* PrCoGe (P4/nmm): HSE06 hybrid DFT mean density of states in a window of roughly ±0.2 eV centred on EF 0.449 states/eV per atom, electron spin polarization in an energy window around EF 1.74 %, highest spin magnetic moment among all atomic sites 1.894 μ_B
* orthorhombic Ru₂WNbTa₂ (Cmmm): HSE06 hybrid DFT mean density of states in a window of roughly ±0.2 eV centred on EF 0.412 states/eV per atom
* TiNaS₂, (11-20)-cut slab, thickness ≈ 10 Å, K substituted for the outermost Na: DFT (PBEsol) mean density of states in a window of roughly ±0.2 eV centred on EF 0.403 states/eV per atom
* trigonal Zn₃Au₂(0001) surface (P-3m1), 10.6 Å thin film: GAM (remark: doubtful) mean density of states in a window of roughly ±0.2 eV centred on EF 0.317 states/eV per atom
* monoclinic AgPt₂Ru₃(010) surface (Cm), 5.4 Å thin film: DFT (PBEsol) mean density of states in a window of roughly ±0.2 eV centred on EF 1.158 states/eV per atom
* BiPdCa, (100)-cut slab, film thickness ~11 Å, plane indexed on the ordered lattice: DFT-LDA mean density of states in a window of roughly ±0.2 eV centred on EF 0.479 states/eV per atom
* hexagonal Hf₃N(11-20) surface (P6₃22), 8.3 Å thin film: optPBE-vdW mean density of states in a window of roughly ±0.2 eV centred on EF 1.084 states/eV per atom
* orthorhombic GaCu₂AgS₄(010) surface (Pmn2₁), 12.7 Å thin film: r²SCAN+SOC mean density of states in a window of roughly ±0.2 eV centred on EF 0.736 states/eV per atom
* tetragonal AgMgBa(100) surface (I4/mmm), 9.4 Å thin film: DFT-LDA (remark: doubtful) mean density of states in a window of roughly ±0.2 eV centred on EF 0.663 states/eV per atom
* PdMgSr, (100)-cut slab, thickness ≈ 8 Å, Au substituted for the outermost Pd: r2SCAN meta-GGA (remark: doubtful) mean density of states in a window of roughly ±0.2 eV centred on EF 0.507 states/eV per atom
* cubic BiAuTe(001) surface (P2₁3), 13.8 Å thin film: DFT (PBEsol) mean density of states in a window of roughly ±0.2 eV centred on EF 0.415 states/eV per atom
* tetragonal PtCo₂Rh(100) surface (I-4m2), 3.7 Å thin film: DFT (PBEsol) mean density of states in a window of roughly ±0.2 eV centred on EF 1.433 states/eV per atom, electron spin polarization in an energy window around EF -59.62 %, highest spin magnetic moment among all atomic sites 2.023 μ_B
* monoclinic Al₃Rh₇(100) surface (C2/m), 12.8 Å thin film: DFT (PBEsol) mean density of states in a window of roughly ±0.2 eV centred on EF 1.016 states/eV per atom
* orthorhombic IrLa₃(100) surface (Pnma), 3.7 Å thin film: HSEsol+SOC mean density of states in a window of roughly ±0.2 eV centred on EF 1.137 states/eV per atom
* MnTi2S4 (C2/m): vdW-DF-cx mean density of states in a window of roughly ±0.2 eV centred on EF 0.452 states/eV per atom, electron spin polarization in an energy window around EF -40.31 %, highest spin magnetic moment among all atomic sites 3.825 μ_B
* VTaNbC3 (I4mm), (110) surface, 4.4 Å film: vdW-DF2 mean density of states in a window of roughly ±0.2 eV centred on EF 0.518 states/eV per atom
* tetragonal Ga₄Rh₅Fe(110) surface (P4/mmm), 4.2 Å thin film: BEEF-vdW mean density of states in a window of roughly ±0.2 eV centred on EF 0.665 states/eV per atom, highest spin magnetic moment among all atomic sites 3.179 μ_B
* monoclinic ZrY₅N₆(010) surface (C2/m), 15.3 Å thin film: HSE06 hybrid DFT mean density of states in a window of roughly ±0.2 eV centred on EF 0.206 states/eV per atom
* TaCoTe5 (Cmcm), sheet, 2 layers: rVV10 mean density of states in a window of roughly ±0.2 eV centred on EF 0.605 states/eV per atom
* tetragonal Zn₃TiSc₂(110) surface (P4/mmm), 13.7 Å thin film: HSE06 hybrid DFT mean density of states in a window of roughly ±0.2 eV centred on EF 0.725 states/eV per atom
* tetragonal ZnCrZr₂(110) surface (P4/mmm), 11.5 Å thin film: r²SCAN+rVV10 mean density of states in a window of roughly ±0.2 eV centred on EF 0.755 states/eV per atom, electron spin polarization in an energy window around EF -46.35 %, highest spin magnetic moment among all atomic sites 3.363 μ_B
* orthorhombic Co₃Si(010) surface (Cmcm), 11.0 Å thin film: DFT-LDA mean density of states in a window of roughly ±0.2 eV centred on EF 1.182 states/eV per atom, electron spin polarization in an energy window around EF -46.56 %, highest spin magnetic moment among all atomic sites 1.615 μ_B
* tetragonal InPd₇(100) surface (I4/mmm), 3.9 Å thin film: vdW-DF-cx mean density of states in a window of roughly ±0.2 eV centred on EF 1.620 states/eV per atom
* Y3AsS2 (P-3m1), (10-10) surface, 13.6 Å film: HSE06 hybrid DFT mean density of states in a window of roughly ±0.2 eV centred on EF 0.300 states/eV per atom